According to r2SCAN + spin-orbit coupling, KGaH2 in Cmcm has an intrinsic carrier concentration at 900 K of 1e+16 per cm³. At the r2SCAN + spin-orbit coupling level, ordered YAgTe1.5Se0.5 in Cm (remark: The undoped crystal's own electrons and holes change the coefficient by 10 μV/K or more up to 10¹⁸ per cm³ at 900 K, and the second set's often at heavier doping and lower temperature too. Those values hang on the gap, and on giving electrons and holes the same relaxation time. r2SCAN usually makes a gap too narrow. HSE06 gives these bands a gap of 1.23 eV) shows an intrinsic carrier concentration at 600 K of 6.1e+15 per cm³ and an intrinsic carrier concentration at 900 K of 2.3e+17 per cm³. At the r2SCAN + spin-orbit coupling level, K2S3 in Cmc2_1 shows an intrinsic carrier concentration at 900 K of 1.9e+16 per cm³. At the HSE06 + spin-orbit coupling level, Sr2Ca2Bi2O in I4/mmm shows an intrinsic carrier concentration at 600 K of 9.3e+15 per cm³ and an intrinsic carrier concentration at 900 K of 2.2e+17 per cm³. According to r2SCAN + spin-orbit coupling, LuAuGe in P63mc (remark: The undoped crystal's own electrons and holes change the coefficient by 10 μV/K or more up to 10²⁰ per cm³ at 300 K, up to 10²⁰ at 600 K and up to 10²⁰ at 900 K, and the second set's often at heavier doping and lower temperature too. Those values, of which some even have their sign reversed, hang on the overlap, and on giving electrons and holes the same relaxation time. r2SCAN can close a real gap) has an intrinsic carrier concentration at 300 K of 1.8e+20 per cm³, an intrinsic carrier concentration at 600 K of 2.3e+20 per cm³ and an intrinsic carrier concentration at 900 K of 3e+20 per cm³. According to HSE06 + spin-orbit coupling, Bi2OSe2 in P4/nmm has an intrinsic carrier concentration at 300 K of 2.8e+15 per cm³, an intrinsic carrier concentration at 600 K of 6.4e+17 per cm³ and an intrinsic carrier concentration at 900 K of 4.9e+18 per cm³. At the r2SCAN + spin-orbit coupling level, PtSe in P42/mmc (remark: The undoped crystal's own electrons and holes change the coefficient by 10 μV/K or more up to 10¹⁸ per cm³ at 300 K, up to 10¹⁹ at 600 K and up to 10²⁰ at 900 K, and the second set's often at heavier doping and lower temperature too. Those values hang on the gap, and on giving electrons and holes the same relaxation time. r2SCAN usually makes a gap too narrow. HSE06 gives these bands a gap of 1.07 eV) shows an intrinsic carrier concentration at 300 K of 1.8e+17 per cm³, an intrinsic carrier concentration at 600 K of 8.8e+18 per cm³ and an intrinsic carrier concentration at 900 K of 4.1e+19 per cm³. At the HSE06 + spin-orbit coupling level, ordered CdSn0.5Si0.5As2 in I-4 shows an intrinsic carrier concentration at 600 K of 1.4e+15 per cm³ and an intrinsic carrier concentration at 900 K of 5.5e+16 per cm³. According to HSE06 + spin-orbit coupling, luzonite Ga3AlAs4 in P-43m has an intrinsic carrier concentration at 900 K of 1.6e+15 per cm³. At the r2SCAN + spin-orbit coupling level, Y6PdBr10 in P-1 (remark: The undoped crystal's own electrons and holes change the coefficient by 10 μV/K or more up to 10¹⁹ per cm³ at 600 K and up to 10²⁰ at 900 K, and the second set's often at heavier doping and lower temperature too. Those values, of which some even have their sign reversed, hang on the gap, and on giving electrons and holes the same relaxation time. r2SCAN usually makes a gap too narrow. HSE06 gives these bands a gap of 0.72 eV) shows an intrinsic carrier concentration at 300 K of 5.8e+15 per cm³, an intrinsic carrier concentration at 600 K of 1.9e+18 per cm³ and an intrinsic carrier concentration at 900 K of 2e+19 per cm³. According to HSE06 + spin-orbit coupling, MgCd3O4 in Cmmm has an intrinsic carrier concentration at 900 K of 2.1e+16 per cm³. According to r2SCAN + spin-orbit coupling, Cs2Pd3Se4 in Fmmm (remark: The undoped crystal's own electrons and holes change the coefficient by 10 μV/K or more up to 10¹⁸ per cm³ at 900 K, and the second set's often at heavier doping and lower temperature too. Those values hang on the gap, and on giving electrons and holes the same relaxation time. r2SCAN usually makes a gap too narrow. HSE06 gives these bands a gap of 1.80 eV) has an intrinsic carrier concentration at 600 K of 4.1e+15 per cm³ and an intrinsic carrier concentration at 900 K of 4e+17 per cm³. At the r2SCAN + spin-orbit coupling level, K3SbSe4 in R3c shows an intrinsic carrier concentration at 900 K of 4.1e+15 per cm³. At the r2SCAN + spin-orbit coupling level, CaZnGe in P6_3/mmc (remark: The undoped crystal's own electrons and holes change the coefficient by 10 μV/K or more up to 10²⁰ per cm³ at 300 K, up to 10²⁰ at 600 K and up to 10²⁰ at 900 K, and the second set's often at heavier doping and lower temperature too. Those values, of which some even have their sign reversed, hang on the overlap, and on giving electrons and holes the same relaxation time. r2SCAN can close a real gap. HSE06 gives these bands no gap) shows an intrinsic carrier concentration at 300 K of 1.6e+20 per cm³, an intrinsic carrier concentration at 600 K of 2.1e+20 per cm³ and an intrinsic carrier concentration at 900 K of 2.7e+20 per cm³. At the HSE06 + spin-orbit coupling level, Sr5Sn2P6 in Pbam shows an intrinsic carrier concentration at 600 K of 2.2e+15 per cm³ and an intrinsic carrier concentration at 900 K of 1.2e+17 per cm³. According to r2SCAN + spin-orbit coupling, AgAsSe2 in R-3m (remark: The undoped crystal's own electrons and holes change the coefficient by 10 μV/K or more up to 10¹⁹ per cm³ at 300 K, up to 10²⁰ at 600 K and up to 10²⁰ at 900 K, and the second set's often at heavier doping and lower temperature too. Those values, of which some even have their sign reversed, hang on the gap, and on giving electrons and holes the same relaxation time. r2SCAN usually makes a gap too narrow. HSE06 gives these bands a gap of 0.36 eV) has an intrinsic carrier concentration at 300 K of 3.4e+18 per cm³, an intrinsic carrier concentration at 600 K of 3.5e+19 per cm³ and an intrinsic carrier concentration at 900 K of 1e+20 per cm³. According to HSE06 + spin-orbit coupling, Hg2ZnO3 in Cmc2_1 has an intrinsic carrier concentration at 300 K of 1.5e+18 per cm³, an intrinsic carrier concentration at 600 K of 8.1e+18 per cm³ and an intrinsic carrier concentration at 900 K of 1.9e+19 per cm³. At the r2SCAN + spin-orbit coupling level, PdSi3P2 in P1 (remark: The undoped crystal's own electrons and holes change the coefficient by 10 μV/K or more up to 10¹⁸ per cm³ at 300 K, up to 10¹⁹ at 600 K and up to 10²⁰ at 900 K, and the second set's often at heavier doping and lower temperature too. Those values, of which some even have their sign reversed, hang on the gap, and on giving electrons and holes the same relaxation time. r2SCAN usually makes a gap too narrow. HSE06 gives these bands a gap of 0.35 eV) shows an intrinsic carrier concentration at 300 K of 8.9e+17 per cm³, an intrinsic carrier concentration at 600 K of 8.5e+18 per cm³ and an intrinsic carrier concentration at 900 K of 2.7e+19 per cm³. At the r2SCAN + spin-orbit coupling level, As5Te7I in Cm (remark: The undoped crystal's own electrons and holes change the coefficient by 10 μV/K or more up to 10¹⁹ per cm³ at 600 K and up to 10²⁰ at 900 K, and the second set's often at heavier doping and lower temperature too. Those values, of which some even have their sign reversed, hang on the gap, and on giving electrons and holes the same relaxation time. r2SCAN usually makes a gap too narrow. HSE06 gives these bands a gap of 0.57 eV) shows an intrinsic carrier concentration at 300 K of 2.2e+16 per cm³, an intrinsic carrier concentration at 600 K of 2.9e+18 per cm³ and an intrinsic carrier concentration at 900 K of 1.9e+19 per cm³. According to r2SCAN + spin-orbit coupling, orthorhombic Ag2SO4 has an intrinsic carrier concentration at 900 K of 5.5e+15 per cm³. According to r2SCAN + spin-orbit coupling, BaCaSi in Pnma (remark: The undoped crystal's own electrons and holes change the coefficient by 10 μV/K or more up to 10¹⁹ per cm³ at 600 K and up to 10²⁰ at 900 K, and the second set's often at heavier doping and lower temperature too. Those values, of which some even have their sign reversed, hang on the gap, and on giving electrons and holes the same relaxation time. r2SCAN usually makes a gap too narrow. HSE06 gives these bands a gap of 0.68 eV) has an intrinsic carrier concentration at 300 K of 3e+15 per cm³, an intrinsic carrier concentration at 600 K of 7.7e+17 per cm³ and an intrinsic carrier concentration at 900 K of 8e+18 per cm³. According to r2SCAN + spin-orbit coupling, GaSiS3 in P-31m has an intrinsic carrier concentration at 900 K of 1.2e+16 per cm³. At the r2SCAN + spin-orbit coupling level, Ge2Sb2Se5 in P-3m1 (remark: The undoped crystal's own electrons and holes change the coefficient by 10 μV/K or more up to 10²⁰ per cm³ at 300 K, up to 10²⁰ at 600 K and up to 10²⁰ at 900 K, and the second set's often at heavier doping and lower temperature too. Those values, of which some even have their sign reversed, hang on the overlap, and on giving electrons and holes the same relaxation time. r2SCAN can close a real gap. HSE06 gives these bands no gap) shows an intrinsic carrier concentration at 300 K of 4.5e+19 per cm³, an intrinsic carrier concentration at 600 K of 1e+20 per cm³ and an intrinsic carrier concentration at 900 K of 1.8e+20 per cm³. According to r2SCAN + spin-orbit coupling, PdGeS3 in C2/m (remark: The undoped crystal's own electrons and holes change the coefficient by 10 μV/K or more up to 10¹⁸ per cm³ at 900 K, and the second set's often at heavier doping and lower temperature too. Those values hang on the gap, and on giving electrons and holes the same relaxation time. r2SCAN usually makes a gap too narrow. HSE06 gives these bands a gap of 2.22 eV) has an intrinsic carrier concentration at 900 K of 6.1e+16 per cm³.